Simulation summary

| Crystal | Space group | Case | Method | Remark | Calculated bandgap of the photodiode absorber [eV] |
|---|---|---|---|---|---|
| defect chalcopyrite HgIn$_{2}$Te$_{4}$ | I$\bar{4}$, tetragonal | wavelength: 670, thickness: 2500, diameter: 30, bias: 5, gap: HSE06, bands: semilocal, shift: 0.8 | HSE06, with r2SCAN's spin-orbit correction and a shift set by hand | with an input set by hand | 1.84 |